We ran HISS on the Ir(Al) defect in sapphire (alumina) (net spin 3 μB at charge +3 and 2 μB at charge +2) (remark: such values missed their lab check) and found that its emission width at 0 K (electron capture at charge +3) is 0.69 eV.
When an O atom (neighbours Ga at 1.83 Å (which has 4 O), Zn at 2.07 Å (4 O), In at 2.19 Å (5 O), In at 2.40 Å (6 O)) in a-InGaZnO₄ (cooling rate 270 K/ps) (defect-free, quenched sample 2, rearranged to a lower form, 1 eV broadening, energy scale calibrated to ZnO's measured peak) is calculated with r²SCAN with half a core hole (remark: such values missed their lab check; a learned potential made the glass), the onset of the O K-edge absorption (where the cross-section reaches 0.25 Mb) is 532.00 eV, the centroid of the O K-edge absorption (over 528 to 548 eV) is 538.78 eV, the peak energy of the O K-edge absorption (1st of 3 peaks) is 534.1 eV, the peak energy of the O K-edge absorption (2nd of 3 peaks) is 537.7 eV and the peak energy of the O K-edge absorption (3rd of 3 peaks) is 539.1 eV.
We ran transition-state theory on optB88-vdW//r²SCAN+rVV10 on the reaction [C5H14NSi]* + HfI4 → I* + [C5H14NSi]HfI3* at a full inhibitor layer of (dimethylamino)trimethylsilane (bound by SiMe3(NMe2) → SiC5H14N* + ½ H2; 1.9 per nm²) on clean ruthenium (0001) surface (1.57 nm² cell, gas at 10 Pa) (remark: not checked against measurements; an unconfirmed saddle; with estimated vibrations) and found that its log10 of the rate constant of the reaction from the adsorbed state in s⁻¹ (250 °C) is 7.2.
In experiments on TiAl2 (I41/amd), a = 3.971, c = 24.313 Å (r-TiAl2, HfGa2 type). We ran r2SCAN on r-TiAl₂ and found that its lattice constant a is 3.950 Å and its lattice constant c is 24.160 Å.
We ran a collision-limit estimate on ωB97M(2)//PBE0-D3(BJ) with Lindemann falloff on the gas-phase reaction WBr4 → WBr3 + Br (remark: not checked against measurements) and found that its log10 of an upper bound on the rate constant in s⁻¹ (300 °C, in 100 Pa of N2) is -12.7.
We ran r2SCAN on an O atom (bonded to 1 Ga and 3 Zn; 3.15 Å from the defect) at interstitial H (charge +1; as a hydroxyl; nearest metals Zn at 2.4 Å, Zn at 2.4 Å, Zn at 2.6 Å, Zn at 2.8 Å and Zn at 2.8 Å) in Ga-Zn-O in the amorphous phase (Ga:Zn at. ratio 1:5) (remark: such values missed their lab check; a learned potential made the glass; includes a lasting rearrangement of the glass) and found that its quadrupole coupling C_Q of ¹⁷O is 2.03 MHz and its field-gradient asymmetry η is 0.29.
When the aqueous oxidation of the Si-Si bond of SiH2(OH)-Si(GeH3)3 (a cluster model of SiGe) by H2O2 (3 further explicit waters, etchant at 1 mol/L, an alternative to the lowest path found, multistep oxidation) is calculated with ωB97M-V/SMD//B3LYP-D4 (remark: this method missed its lab check), the Gibbs energy barrier at 25 °C (largest rise from the reactants or any minimum reached first) is 97.7 kJ/mol.
We ran one-shot HSE06 on r²SCAN+rVV10 orbitals and geometries on an antipolar Pbca ZrO₂ (010) slab in vacuum (5 cation layers) (indexed on a 10.1 × 5.3 × 5.1 Å cell, bare) (remark: not checked against measurements; the k-mesh can miss a band edge) and found that its ionisation energy (mean of both faces) is 8.93 eV, its electron affinity (mean of both faces) is 4.04 eV and its theoretical band gap (counting any surface states) is 4.89 eV.
When the dissociative attachment process e + SiHBr₃ → H + SiBr₃⁻ in the gas phase is calculated with B2GP-PLYP-D3(BJ)//ωB97X-D3(BJ) (remark: not checked against measurements), the thermochemical threshold energy at 0 K is 0.58 eV.
We ran harmonic transition-state theory on r²SCAN+rVV10//rev-vdW-DF2 on the elementary step CCCC* → CCC* + C* on CoAl(110) with mixed Al/Co termination (remark: the same calculation in rev-vdW-DF2 missed its lab check on barriers; the slab's lower magnetic state isn't used) and found that its log10 of the forward rate constant in s⁻¹ (200 °C) is -3.4, its log10 of the forward rate constant in s⁻¹ (300 °C) is -0.5 and its log10 of the forward rate constant in s⁻¹ (400 °C) is 1.5.
When the Fe(Ge) defect in germanium (net spin 5 μB at charge -1 and 4 μB at charge -2) is calculated with DD-r²SCAN (remark: such values missed their lab check), the relaxation energy (charge -1, from the geometry of charge -2) is 0.05 eV, the Huang Rhys factor (charge -1, from the geometry of charge -2) is 2.4, the effective phonon energy (charge -1, along the -1/-2 configuration coordinate) is 19 meV, the relaxation energy (charge -2, from the geometry of charge -1) is 0.05 eV, the Huang Rhys factor (charge -2, from the geometry of charge -1) is 2.4 and the effective phonon energy (charge -2, along the -1/-2 configuration coordinate) is 19 meV.
When the reaction [WOF₂(OH)(H₂O)₂] + HF ⇌ [WOF₃(H₂O)₂] + H₂O in aqueous solution is calculated with ωB97M-V/SMD//B3LYP-D4 with no outer waters (remark: not checked against measurements, and ωB97M-V/SMD's mean absolute error on binding constants is 8.1 log units), the log10 of the equilibrium constant at 25 °C is 6.7 and the standard Gibbs energy of reaction at 25 °C is -38.3 kJ/mol.
When PtAl (P2₁3, cubic) is calculated with PBEsol on rescaled r²SCAN geometries (remark: not checked against measurements), the bulk ballistic conductance per area at 300 K (along [10-1]) is 0.203 ×10¹⁵ S/m².
When Ru-site W in amorphous Ru₇₂B₂₈ (mean over sites) is calculated with PBEsol on r²SCAN geometries (remark: the same calculation in r2SCAN missed its lab check; a learned potential made the glass; other atoms move most in some hops; sites were chosen for an easy hop of the host's atom), the activation energy of the vacancy hop relative to Ru's own (barrier difference less binding) is -0.20 eV.
When W(110) with adsorbed Si(CH₃)(OH) is calculated with optB88-vdW//rev-vdW-DF2 (remark: the same calculation in rev-vdW-DF2 missed its lab check), the formation energy (against CH4(g), SiH4(g), H2O(g) and H2(g)) is -2.08 eV.
When a layer of adsorbed CN on Ni/Si-terminated NiSi(010) (lattice parameters b < a < c) (1.16 nm² cell) is calculated with rev-vdW-DF2 (remark: not checked against measurements; lies above a mixture of thinner and denser layers in rev-vdW-DF2), the mean formation energy per adsorbate (8.7 per nm², against CH4(g), NH3(g) and H2(g)) is 2.60 eV and the mean formation energy per adsorbate (10.4 per nm², against CH4(g), NH3(g) and H2(g)) is 2.91 eV.
We ran B2GP-PLYP-D3(BJ)//ωB97X-D3(BJ) on the gas-phase electron-impact dissociative ionization Mo(PF₃)₃ + e⁻ → PF₃⁺ + Mo(PF₃)₂ + 2e⁻ (remark: not checked against measurements; a ground state's spin is unsure) and found that its thermochemical threshold energy at 0 K is 14.19 eV.
We ran HSE06-D3//r²SCAN+rVV10 on SOCl₂ on α-cristobalite SiO₂(101) with 2.4 trimethylsiloxy and 2.4 OH groups per nm² (coverage 0.61 per nm², intact) (remark: not checked against measurements; distant slab atoms move, so it may depend on the cell's size; one of several forms of this termination; at best metastable, as a reacted form is lower in r2SCAN+rVV10) and found that its adsorption energy (negative if bound) is -0.56 eV.
We ran PBEsol on wurtzite-structure AlN with 16.7% of its cation sites occupied by La ((0001) film at 0% biaxial strain, one quasi-random Al40La8N48 cell) (remark: the same calculation in r2SCAN+rVV10 missed its lab check) and found that its optical permittivity perpendicular to c is 5.64 and its optical permittivity along c is 5.77.
When an O atom (neighbours Ga at 1.87 Å (which has 3 O), Zn at 2.14 Å (5 O), In at 2.21 Å (5 O), In at 2.32 Å (5 O); 2.86 Å from the defect) at an O vacancy (charge +1; the missing O was bonded to 2 Ga and 1 Zn; nearest metals Ga at 1.8 Å, Ga at 1.9 Å, Zn at 2.2 Å, Zn at 3.6 Å and Zn at 3.7 Å) in amorphous mixed oxide of indium, gallium and zinc in the atomic proportions 1:4:1 is calculated with LAK on r²SCAN geometries (remark: a learned potential made the glass; this form is never the stable one in HSE06), the net s spin on the atom (in its PAW sphere) is 0.004 electrons and the net p spin on the atom (in its PAW sphere) is 0.057 electrons.
We ran r2SCAN on O trapped at a vacancy of Si in Ni2Si (Pnma) (O next to 1 Si and 4 Ni) and found that its vibrational energy ħω of O in the fixed host (lowest of three modes) is 44 meV, its vibrational energy ħω of O in the fixed host (middle of three modes) is 57 meV and its vibrational energy ħω of O in the fixed host (highest of three modes) is 72 meV.
When the S adatom on the (111) surface of platinum (Fm3̄m, cubic) (unreconstructed, with the A step (close-packed, with a square microfacet), on the vicinal (557) surface with terraces 13.6 Å wide, one S per 8.3 Å of step, with S at the step, bonded to 2 Pt of the step's edge) is calculated with PBEsol, the height above the unrelaxed step edge is 1.38 Å, the offset from the unrelaxed step edge towards the lower terrace is 0.56 Å and the shortest S-Pt distance is 2.19 Å.
When Cu2Al3 (P-3m1) is calculated with LAK (remark: not checked against measurements), the Fermi surface area summed over both spins is 21.8 Å⁻², the mean Fermi velocity is 11.1 ×10⁵ m/s and the density of states at the Fermi level is 0.186 states/(eV atom).
We ran transition-state theory on ωB97M(2)//PBE0-D3(BJ) on the gas-phase reaction AlH3 + H2O → AlH2(OH) + H2 (remark: not checked against measurements; the reactants first form a complex; the barrier from the reactants' complex may be much higher) and found that its log10 of the rate per molecule in s⁻¹ under 100 Pa of the co-reactant (200 °C) is 5.3, its log10 of the rate per molecule in s⁻¹ under 100 Pa of the co-reactant (300 °C) is 5.0 and its log10 of the rate per molecule in s⁻¹ under 100 Pa of the co-reactant (400 °C) is 4.8.
We ran r²SCAN + defect scattering theory on off-center O on the Al site in ZrAl (Cmcm, orthorhombic) (remark: not checked against measurements; may depend on the cell's size) and found that its residual resistivity in the dilute limit (averaged over directions) is 51.2 μΩ cm per at.%, its residual resistivity in the dilute limit (along a) is 20.8 μΩ cm per at.%, its residual resistivity in the dilute limit (along b) is 69.9 μΩ cm per at.% and its residual resistivity in the dilute limit (along c) is 63.0 μΩ cm per at.%.
When diffusion of interstitial H in niobium trialuminide (I4/mmm, tetragonal) (at the highest saddle for diffusion within the (001) plane, H next to 2 Al and 1 Nb) is calculated with r2SCAN, the Bader charge of H is -0.99 e and the Bader volume of H is 6.5 Å³.
We ran RPBE//r²SCAN+rVV10 on the reaction H* + H* → H2(g) (recombinative desorption) at two top atoms that surface each other across a trough (Ga-H and N-H) on otherwise clean GaN(101̄0) surface (1.32 nm² cell) (remark: not checked against measurements) and found that its reaction energy (to the separated products) is 1.12 eV, its reaction energy (to the adsorbed products, before desorption) is 1.16 eV and its desorption energy of the gaseous product is -0.04 eV.
When a 4-atom Pd cluster on TiN(111), with a full layer of NH in the places of the next N (lowest form found, unreacted with the surface) is calculated with r²SCAN+rVV10 (remark: this method missed its lab check; an idealized termination), the binding energy per atom against isolated adatoms (positive if bound) is 0.92 eV, the energy to detach one atom as an isolated adatom is 1.77 eV, the binding energy per atom against free atoms (positive if bound) is 2.42 eV and the energy to split into adsorbed clusters of 2 and 2 atoms is 2.63 eV.
We ran r²SCAN+rVV10//rev-vdW-DF2 on the elementary step cyclo[CCHCHCHCHCH]* + O* -> cyclo[CCCHCHCHCH]* + OH* on the Ir(111) surface (remark: the same calculation in rev-vdW-DF2 missed its lab check) and found that its activation barrier from the separately adsorbed reactants is 1.65 eV.
When the gas-phase reaction ZnCl2(SMe2) → ZnCl2 + Me2S is calculated with ωB97M(2)//PBE0-D3(BJ) (remark: not checked against measurements), the bond dissociation enthalpy at 298 K is 72.4 kJ/mol.
When an In atom (bonded to 6 O; 3.92 Å from the defect) at interstitial H (charge +1; as a hydroxyl; nearest metals Ga at 2.5 Å, Zn at 2.7 Å, In at 2.8 Å, Ga at 3.4 Å and Ga at 3.4 Å) in amorphous In-Ga-Zn oxide (In:Ga:Zn = 1:3:2) is calculated with HSE06 on r²SCAN geometries (remark: such values missed their lab check, which had only other elements; a learned potential made the glass), the quadrupole coupling C_Q of ¹¹⁵In is 351 MHz.
We ran r²SCAN+rVV10 on the reaction HfCp(NMe2)3 → C11H22HfN3* + H* (by C-H scission; HfCp(NMe2)3 = (cyclopentadienyl)tris(dimethylamido)hafnium) at a full inhibitor layer of 2,2,6,6-tetramethyl-3,5-heptanedione (enol) (bound by Hthd → C11H19O2* + ½ H2; 1.3 per nm²), less one molecule per cell, on clean copper (111) surface (1.48 nm² cell) (remark: the inhibitors move aside, over an unknown barrier) and found that its Bader charge of the reacting Cu atom at the transition state is 0.06 e, its Bader charge of the reacting C atom at the transition state is 0.60 e and its Bader charge of the reacting H atom at the transition state is -0.26 e.